Computed values

| compound | space group | system | theory | result |
|---|---|---|---|---|
| A15 triniobium aluminide | Pm-3n, No. 223 | cadmium on the aluminum site, dopant: Cd, 6.25% | MVS | density of states within about 0.4 eV of the Fermi level 1.164 states/eV per atom |
| ordered W0.5Mo0.5S1.5Te0.5 | R3m, No. 160 | neutral molybdenum interstitial, 24 atoms per supercell | hybrid DFT (HSE06) | computed gap between filled and empty levels 0.016 eV |